Computed values

Crystal  Symmetry  System  Functional  Result
MnScKCl6  P312, no. 149  -  hybrid DFT (HSE06)  largest spin moment on one atom 4.627 μB
In3Co2Ti3  P-62m, no. 189  on the lattice of Zr3Co2In3  hybrid DFT (HSE06)  density of states within about 0.2 eV of the Fermi level 0.241 states/eV per atom